Within HSE, AlB₂N₂Sb (Cm, no. 8) is found to have a calculated smallest direct gap of 1.788 eV.

A sheet of ZrVSe2Te2 (+2.4% biaxial strain in its plane) was studied in HSE, where its calculated band gap equals 0.00 eV.

L10 NiCo (P4/mmm, no. 123) (at p = 15 GPa) was studied in GGA-PBEsol, where its net moment equals 1.15 μB/atom. Experiment gives Co0.5Ni0.5 (alloy, Fm-3m) at ambient pressure a saturation moment per atom of 1.14 μB.

Ti₂Cl₃I₃ (Amm2, no. 38) (+1% [100] uniaxial strain, lateral dimensions fixed) was studied in optB88-vdW, where its net moment equals 0.00 μB/atom.

Within r²SCAN, GaInPAs (R3m, no. 160) is found to have a calculated smallest direct gap of 0.328 eV.

Fe₃C₂Ge (P6₃/mmc, no. 194) was studied in LAK, where its net moment equals 0.58 μB/atom.

Within r²SCAN, hexagonal YAlO3 (P63/mmc) (remark: doubtful: it includes the strain energy of another functional's geometry) is found to have an energy of formation of -3.59 eV/atom. As measured, YAlO3 (perovskite, Pnma) has a formation enthalpy of -1813.4 kJ/mol (298 K).

Sn₂W₂SeTe₇ (P3m1, no. 156) was studied in vdW-DF2 (remark: doubtful: it includes the strain energy of another functional's geometry), where its energy of formation equals 0.23 eV/atom.

Within r²SCAN, GeSi₃O₈ (P3, no. 143) (at p = 3 GPa) is found to have a volume of 15.1 Å³/atom.

Ru₃CoNb₂Ti₂ (Fmmm, no. 69) (-2.25% biaxial strain in (100), no Poisson relaxation) was studied in GGA-PBEsol (remark: doubtful), where its density of states within about 0.2 eV of the Fermi level equals 1.069 states/eV per atom, its largest spin moment on one atom equals 0.000 μB, its energy relative to the unstrained cell equals 24.49 meV/atom, its mean in-plane stress, positive in tension equals -12.40 GPa and its spin polarisation near the Fermi level equals 21.23 %.

Within GGA-PBE, LuScF6 (P-3m1) is found to have a lowest optical phonon at the zone centre (negative if imaginary) of -45.14 cm⁻¹.

Within GGA-PBE, arsenopyrite (FeAsS) ((100) plane strained biaxially by +2%) is found to have a calculated band gap of 0.72 eV. Experiment gives unstrained FeAsS (P21/c) a band gap of 0.78 eV.

Within DFT-LDA, GaB₅N₄P₂ (P3m1, no. 156) is found to have a density of states within about 0.4 eV of the Fermi level of 0.144 states/eV per atom.

Within PET-OMAD-S (machine-learned potential), GaIn₄Sb₅ (Imm2, no. 44) is found to have a lowest optical phonon at the zone centre (negative if imaginary) of 33.90 cm⁻¹.

Within GGA-PBEsol, HfTiCrN₃ (P3m1, no. 156) ((0001) plane strained biaxially by -2%) is found to have a net moment of 0.37 μB/atom.

VMgAsO₆ (Cm, no. 8) (at p = 4.5 GPa) was studied in optB88-vdW, where its volume equals 10.8 Å³/atom.

bcc In was studied in GGA-PBEsol, where its lattice constant a equals 3.721 Å, its density equals 7.401 g/cm³, its mean distance to the nearest neighbour equals 3.223 Å and its shortest distance from In to another atom equals 3.223 Å. When In (distorted ccp, I4/mmm) is measured, the density is 7.31 g/cm³.

A nanosheet of BiSnSbTe₄ (uniaxial strain of +3% in the sheet plane, transverse to the shortest primitive vector, no Poisson relaxation) was studied in GGA-PBE, where its electron affinity equals 4.62 eV.

Within MACE-MPA-0+D3(BJ) (machine-learned potential), Ga₂TeSe (R3m, no. 160) ((0001) plane strained biaxially by -0.5%) is found to have a lowest optical phonon at the zone centre (negative if imaginary) of 51.40 cm⁻¹.

A nanosheet of SnSiS₂Se₂ (both in-plane lattice constants changed by +1.2%) was studied in SCAN (remark: doubtful), where its electron affinity equals 5.59 eV.

Al₄NbTa (P2, no. 3) was studied in SCAN, where its calculated band gap equals 0.00 eV.

Within PET-MAD-S 1.6 (machine-learned potential), SnSi₃ (P3m1, no. 156) is found to have a lowest optical phonon at the zone centre (negative if imaginary) of 81.49 cm⁻¹.

WMoCuAl5 (P4/mmm) (+3% biaxial strain in the (110) plane) was studied in GGA-PBE, where its volume equals 15.6 Å³/atom.

Within GGA-PBEsol, AlGa₂As₃ (Imm2, no. 44) ((001) plane strained biaxially by -2%) is found to have a mean electron mass of 0.06 m_e.